With PET-OMat-S (machine-learned potential), we obtain for Fe9MnPtPd (Pm) a lowest optical-branch frequency at the BZ center (negative for an imaginary mode) of 75.20 cm^-1.

Calculations on SnGeO4 (P21/c) (+1% biaxial strain in the (001) plane, other dimensions held) with HSE06@PBE yield a theoretical Eg (direct) of 2.227 eV.

With GFN1-xTB (tight binding), we obtain for B4N3P (Pmm2) (remark: without LO-TO splitting) a highest-frequency Γ mode without LO–TO splitting of 1496 cm^-1.

Calculations on SnMgSeTe (R3m) with PET-OMAD-S (machine-learned potential) yield a ΔEf of -0.67 eV/atom.

With PW91, we obtain for TaNb2VO10 (P-4) (remark: doubtful: it includes the strain energy of another functional's geometry) a ΔEf of -2.65 eV/atom.

Calculations on Cu6NBr3 (Fm-3m) with PBE+D4 yield a hole conductivity effective mass (directional harmonic mean) of 0.665 mₑ.

With PBEsol, we obtain for Ga3PAs2 (Imm2) a volume per atom of 21.8 A^3/atom.

With BLYP+D3, we obtain for InAlO3 (R3c) (ε_biax = +1% in the (11-20) plane) a me* of 0.30 mₑ.